Computed values

## Si(001)-2×1, clean, simulated with four surface dimers per cell, reaction Si2H6(g) → SiH3* + SiH3* (dissociative adsorption; the two halves go to facing atoms of two dimer rows) at whichever two nearby dimer atoms give the lowest path (bare Si and bare Si), 1.18 nm² simulation cell
rev-vdW-DF2//r²SCAN+rVV10 results
remark: not checked against measurements
reactant adsorption energy (negative if bound): -0.60 eV
reaction energy at the most stable site found, from separated reactants to product: -2.37 eV

## N_O defect in amorphous Ga2O3
HSE06 (relaxed in HSE06) results
remark: a learned potential made the glass; not checked against measurements, and a related check on crystals missed
standard deviation over sites of the effective correlation energy U: 0.59 eV

## 5-atom Pd cluster on the TiN(111) surface terminated with a monolayer of NH substituting for the next N layer, most stable configuration found, no reaction with the surface
r²SCAN+rVV10 results
remark: this method missed its lab check; an idealized termination
binding energy per atom relative to isolated adatoms (positive = bound): 1.03 eV
reaction energy for cluster(N) → cluster(N−1) + isolated adatom, all adsorbed: 1.45 eV
E_b = (E_slab + n E_atom − E_cluster/slab)/n: 2.53 eV
energy cost of dividing into two surface-bound clusters with 3 and 2 atoms: 2.68 eV

## HF-mediated Si–O bond scission in the SiO2 model cluster Si(OSiH3)F2-OSiH3 in water, with 2 extra explicit water molecules and 1 M etchant, via an associative route
ωB97M-V/SMD//B3LYP-D4 results
remark: this method missed its lab check
Gibbs free energy of the reactant complex relative to the separated reactants at 25 °C: 25.5 kJ/mol
ΔG‡(TS1) vs. separated reactants (Si–F formation + H transfer, 25 °C): 40.4 kJ/mol
relative Gibbs energy of intermediate 1 (adduct, 25 °C, separated reactants = 0): 35.6 kJ/mol
ΔG of the second intermediate vs. separated reactants (adduct, 25 °C): 33.6 kJ/mol
Gibbs energy ΔG of the post-reactive complex relative to the reactants at infinite separation (25 °C): 42.7 kJ/mol

## the 180° domain wall on (10-10) in R3c LiTaO3, the X wall, at +1% biaxial strain across the polar axis
PBEsol results
remark: not checked against measurements
domain wall energy density: 71 mJ/m²
barrier to domain-wall propagation by one step, whole wall moving together: 9.6 mJ/m²
polarisation change across the domain wall: 113.1 μC/cm²

## α-beryllia, In dopant on a Be site (In(Be)), charge state -1
r2SCAN results
off-centre shift of indium relative to the lattice site: 0.12 angstrom

## oxygen vacancy in amorphous Ga–Zn–O (Ga:Zn = 5:1), simulation cell of 174 atoms, sample ID 1
HSE06 results
remark: a learned potential made the glass; not checked against measurements; corrected for the glass's own relaxation; a lower path may be missing
activation energy for long-range migration out of the deepest trap site, charge +2: 1.96 eV

## hydroxylated monoclinic ZrO2(-111), with 4.5 bridging OH per nm², reaction [C5H13O2Si]* + HfCl4 → Cl* + [C5H13O2Si]HfCl3* at a full inhibitor layer of trimethoxy(propyl)silane (bound by Si(nPr)(OMe)3 + H* → SiC5H13O2* + CH4O; 2.3 per nm²), 1.33 nm² cell, gas at 10 Pa
transition-state theory on ωB97M-V//r²SCAN+rVV10 results
remark: not checked against measurements; from a constrained structure, not a true saddle; in the adsorbed product the ligand only bridges to the surface; other bonds change too; the constraint may raise the top; the product can fall back, so it assumes a further step that takes 1 s; with estimated vibrations
base-10 logarithm of the per-site net rate in s⁻¹ at 150 °C, assuming no competing reactions: -9.4
base-10 logarithm of the per-site net rate in s⁻¹ at 250 °C, assuming no competing reactions: -10.3
base-10 logarithm of the per-site net rate in s⁻¹ at 350 °C, assuming no competing reactions: -11.0